{"formula": "tetragonal MgCaRb2Sb2", "sg": "P-4m2, #115", "xc": "HSE06", "electron effective mass [m_e]": 0.17}
{"formula": "ScGe2SbSe2S3", "sg": "Cm", "xc": "HSE12+SOC", "electron effective mass [m_e]": 0.39}
{"formula": "cubic BiRbFr2H6", "sg": "Fm-3m, #225", "xc": "PBEsol", "electron effective mass [m_e]": 0.46}
{"formula": "monoclinic ordered PbSnSe1.5Te0.5", "sg": "Cm, #8", "xc": "HISS", "remark": "doubtful", "electron effective mass [m_e]": 0.15}